DFT results

CuPtV2Sc2 (space group #123) | r²SCAN+rVV10 (remark: doubtful: it includes the strain energy of another functional's geometry) | E_form -0.13 eV per atom
Ga2CS (space group R3m) | r²SCAN+D3(BJ) (remark: without LO-TO splitting) | highest-frequency Γ mode without LO–TO splitting 664 1/cm